Computed values

crystal  symmetry  case  functional  remark  substitution energy [eV]
Be2Ge2PAs3  C2  B substituting for Ge, 1 in 8  r2SCAN  doubtful  1.04
scheelite-type ScVO4  -  lanthanum atom occupying a vanadium lattice site, 1-in-8 replacement  PBEsol  -  3.27